At the r2SCAN+U shifted to the HSE06 gap level, the barium gadolinium uranium oxide Ba2GdUO6 in Fm-3m, cubic shows a refractive index in the long-wavelength limit of 2.00, an ε_inf of 3.99, a n(589 nm) of 2.04, an Abbe's number of 35, a photon energy at which the direct absorption coefficient reaches 1 μm⁻¹ of 5.32 eV and a calculated absorption onset relative to the band gap of 1.41 eV.
At the r2SCAN meta-GGA level, HfNiPdSn intermetallic in F-43m, cubic shows a λ at the reflectance dip of 490 nm and a reflectance at the local minimum of the reflection spectrum of 40 %.
At the r2SCAN meta-GGA level, ScHfRu2 intermetallic in P4/mmm, tetragonal shows a mean imaginary part of the interband dielectric function from 800 to 2500 nm of 8.0.
At the r2SCAN meta-GGA level, AgAuZn intermetallic in P-6m2, hexagonal shows an Ag 4d PDOS per atom integrated over occupied states of 9.9, a band center ε_4d − E_F of occupied Ag states of -4.79 eV, an Au 5d PDOS per atom integrated over occupied states of 9.8, a band center ε_5d − E_F of occupied Au states of -4.76 eV, a Zn 3d PDOS per atom integrated over occupied states of 10 and a band center ε_3d − E_F of occupied Zn states of -7.65 eV.
At the r2SCAN meta-GGA level, the uranium ruthenium silicide URu2Si2 in I4/mmm, tetragonal shows a U magnetic moment of 2.26 Bohr magnetons and a Ru magnetic moment of -0.12 Bohr magnetons. In experiments on URu2Si2 (I4/mmm), the ordered moment is 0.03 μB (for U, low temperature ordered moment).
According to r2SCAN meta-GGA, Hf2SnB in R-3m has a mean imaginary part of the interband dielectric function from 800 to 2500 nm of 24.
According to r2SCAN meta-GGA, the barium protactinium fluoride BaPa2F11 in Ibam, orthorhombic has an electric field gradient V_zz at Ba of 3.39 ×10²¹ V/m², an asymmetry parameter of the electric field gradient at Ba of 0.95, a magnitude of C_Q(Ba) of 19.3 MHz and a highest Ba NQR frequency of 11.0 MHz.
According to r2SCAN meta-GGA, La3YGe2C in Immm has a product of resistivity and electron mean free path along the least favourable axis of 146 ×10⁻¹⁶ Ω m².
According to r2SCAN meta-GGA, Al(H2PO2)3 in C2/c has an electron effective mass for density of states calculations of 0.96 m_0, an effective conduction band density of states (300 K) of 2.4e+19 cm⁻³, an energy difference between the first and second conduction bands of 0.43 eV, an effective hole mass of 8.6 m_0, a valence-band density-of-states effective mass of 9.7 m_0 and an effective DOS N_v (T = 300 K) of 7.6e+20 cm⁻³.
According to r2SCAN meta-GGA, the molybdenum palladium platinum nitride Mo3PdPtN in P213, cubic has an imaginary part of the dielectric constant due to interband transitions at 3 eV of 25 and an imaginary part of the dielectric constant due to interband transitions at 5 eV of 10.
At the r2SCAN+rVV10 level, Ag5Br4Cl2 in C2/m, monoclinic shows an imaginary part of the dielectric constant due to interband transitions at 3 eV of 0.39 and an imaginary part of the dielectric constant due to interband transitions at 5 eV of 2.9.
At the r2SCAN+rVV10 level, Ca4BiAsN in Cmcm, orthorhombic shows a width of the energy range where the principal components of Re ε differ in sign of 0.13 eV and a mean imaginary part of the interband dielectric function from 800 to 2500 nm of 9.9.
According to r2SCAN meta-GGA, Mg3IrCu2 intermetallic in P-3m1, trigonal has a DOS(E_F) of 0.28 per eV per atom.
At the r2SCAN meta-GGA level, the rhodium ruthenium selenide RhRuSe4 in P21/c, monoclinic shows an imaginary part of the dielectric constant due to interband transitions at 3 eV of 20 and an imaginary part of the dielectric constant due to interband transitions at 5 eV of 11.
According to r2SCAN+rVV10, IrTe7Cl7 in P-1, triclinic has an Ir 5d PDOS per atom integrated over occupied states of 8.1, an iridium 5d band centre (filled states only, valence band top at zero) of -2.53 eV, a Te 5s PDOS per atom integrated over occupied states of 1.9, a tellurium 5s band centre (filled states only, valence band top at zero) of -10.98 eV, a Te 5p PDOS per atom integrated over occupied states of 3.6 and a tellurium 5p band centre (filled states only, valence band top at zero) of -3.29 eV.
At the r2SCAN+rVV10 shifted to the HSE06 gap level, CsKSiOS2 in P-1, triclinic shows a photon energy at which the direct absorption coefficient reaches 1 μm⁻¹ of 4.89 eV, a calculated absorption onset relative to the band gap of 0.38 eV, a photon energy at which the direct absorption coefficient reaches 10 μm⁻¹ of 5.33 eV, an α at 589 nm (direct transitions only) of 0.00 per μm and an ideal solar cell efficiency for a 0.5 μm thick absorber with direct absorption only of 0.0 %.